At the DD-RSH-CAM level, P_O (site 3 of 4) in LiHZnCO4 [Pmn21] (1 in 16) shows a calculated HOMO-LUMO energy gap ΔEHL of 4.268 eV, a total spin magnetic moment of the cell of 1 μ_B and a highest spin magnetic moment among all atomic sites of 0.380 μ_B.